MgZnGeS4 (space group I-4, tetragonal), under uniaxial strain of -2.4% in the [110] direction / PBEsol+U / calculated Eg 2.4 eV
half-Heusler TaCoSn (space group F-43m) / hybrid DFT (HSE06) / V/N 17 Å3/atom